Calculated properties

pristine (0001) facet of Co, ordered monolayer of the thiol C4H10S (R-SH → RS* + ½ H2, R = butyl), 5.44 molecules per square nanometre, with 2 in the computational cell by rev-vdW-DF2 (remark: not checked against measurements; uncertain by about 0.2 μB) → coating-induced spin moment change of the ferromagnetic slab -0.4 μB per molecule